Calculated properties

At the HISS level, the (0001) surface of Mg3YCu3 in P63/m (6.5 Å film) (remark: doubtful) shows a density of states N(E) averaged over approximately EF ± 0.2 eV of 0.341 states/eV per atom.
At the GGA-PBEsol level, WHfN in P3m1 shows a density of states N(E) averaged over approximately EF ± 0.2 eV of 0.294 states/eV per atom, a ⟨vF⟩ of 6.525 10⁵ m/s, a Hill-averaged shear modulus GH of 136.2 GPa, an E_Hill of 348.4 GPa, a second-order elastic constant C11 of 453.8 GPa and a second-order elastic constant C12 of 122.6 GPa.
According to r²SCAN, VGeSb in P4/nmm has a density of states N(E) averaged over approximately EF ± 0.2 eV of 0.269 states/eV per atom.
At the r2SCAN+rVV10 level, the (10-10) facet of GaCu4Pd7 in P-3m1 (thickness t = 3.7 Å) shows a density of states N(E) averaged over approximately EF ± 0.2 eV of 0.556 states/eV per atom.
At the r²SCAN level, a (110) film of Ta4Nb4Mo (about 14 Å thick (on the ordered crystal's own axes), with V for the outermost Nb) shows a density of states N(E) averaged over approximately EF ± 0.2 eV of 1.402 states/eV per atom.
According to HSEsol, the (110) facet of AgAuZrHf in P4mm (thickness t = 9.8 Å) has a density of states N(E) averaged over approximately EF ± 0.2 eV of 0.519 states/eV per atom.
According to LDA, BiPt2Y2 in P4/mbm (remark: doubtful) has a density of states N(E) averaged over approximately EF ± 0.2 eV of 0.420 states/eV per atom.
According to LDA, the (110) surface of Ni3InAl2 in P4/mmm (6.2 Å film) (remark: doubtful) has a density of states N(E) averaged over approximately EF ± 0.2 eV of 0.564 states/eV per atom.